Simulation summary

| crystal | system | theory | remark | energy/enthalpy difference from AbbA BccB stacking [meV per unit cell] |
|---|---|---|---|---|
| a parallel bilayer of GaS midway between AbbA BccB and AbbA CaaC stacking | under a vertical pressure of 8 GPa, sites lettered from the bottom, anions in capitals | HSE06-D3(BJ) on r²SCAN+rVV10 geometries | not checked against measurements; sensitive to the layer spacing, which this method didn't relax | 78.30 |